First-principles data

rev-vdW-DF2 gives the reaction Al(N(CH3)2)(CH3)2* → Al(CH3)2* + N(CH3)2* on Al-terminated D023-ZrAl3(110) a transition-state Al–N bond length for the bond being broken of 3.17 angstrom, a TS imaginary mode frequency with a frozen slab (absolute value) of 138 cm⁻¹, a q_ads(TS), net Bader charge of -1.32 e and a zero-point energy correction to the forward activation energy of -0.06 eV. rev-vdW-DF2 predicts that the reaction Al(N(CH3)2)(hfac)* → Al(hfac)* + N(CH3)2* on Al/Cu-terminated θ-CuAl2(101) (hfac: hexafluoroacetylacetonate) has a transition-state Al–N bond length for the bond being broken of 3.21 angstrom, a TS imaginary mode frequency with a frozen slab (absolute value) of 168 cm⁻¹, a q_ads(TS), net Bader charge of -1.32 e and a zero-point energy correction to the forward activation energy of -0.05 eV.